Computed values

formula	space group	theory	result
WCo$_{3}$	P$\bar{6}$m2	DFT-PBEsol	current-weighted electron mean free path at 300 K 3.6 nm; abs((j_↑ − j_↓)/(j_↑ + j_↓)) 0.0 %
Heusler Ru$_{2}$MnGa	Fm$\bar{3}$m	DFT-PBEsol	current-weighted electron mean free path at 300 K 10 nm; abs((j_↑ − j_↓)/(j_↑ + j_↓)) 0.0 %
Mn2As	P4/nmm	DFT-PBEsol	current-weighted electron mean free path at 300 K 2.2 nm; abs((j_↑ − j_↓)/(j_↑ + j_↓)) 0.0 %
Fe$_{5}$Al$_{2}$	R$\bar{3}$m	DFT-PBEsol	current-weighted electron mean free path at 300 K 13 nm; conductivity spin polarization (σ$_{maj}$ − σ$_{min}$)/(σ$_{maj}$ + σ$_{min}$) 88 %
Fe3Al	Immm	DFT-PBEsol	current-weighted electron mean free path at 300 K 6.1 nm; conductivity spin polarization (σ$_{maj}$ − σ$_{min}$)/(σ$_{maj}$ + σ$_{min}$) 67 %
Co2CrAl	Fm-3m	DFT-PBEsol	current-weighted electron mean free path at 300 K 1.8 nm; conductivity spin polarization (σ$_{maj}$ − σ$_{min}$)/(σ$_{maj}$ + σ$_{min}$) 100 %
Co$_{2}$FeAl	P4/mmm	DFT-PBEsol	current-weighted electron mean free path at 300 K 30 nm; conductivity spin polarization (σ$_{maj}$ − σ$_{min}$)/(σ$_{maj}$ + σ$_{min}$) 51 %
EuAu2Al2	P4/nmm	DFT-PBEsol	current-weighted electron mean free path at 300 K 5.5 nm; abs((j_↑ − j_↓)/(j_↑ + j_↓)) 0.0 %
EuIrSn2	Cmcm	DFT-PBEsol	current-weighted electron mean free path at 300 K 8.2 nm; abs((j_↑ − j_↓)/(j_↑ + j_↓)) 0.0 %
MnSn	P6/mmm	DFT-PBEsol	current-weighted electron mean free path at 300 K 3.5 nm; abs((j_↑ − j_↓)/(j_↑ + j_↓)) 0.0 %
HfMn6Ge6	P6/mmm	DFT-PBEsol	current-weighted electron mean free path at 300 K 4.8 nm; abs((j_↑ − j_↓)/(j_↑ + j_↓)) 0.0 %
L10 NiPt	P4/mmm	DFT-PBEsol	current-weighted electron mean free path at 300 K 24 nm; conductivity spin polarization (σ$_{maj}$ − σ$_{min}$)/(σ$_{maj}$ + σ$_{min}$) 56 %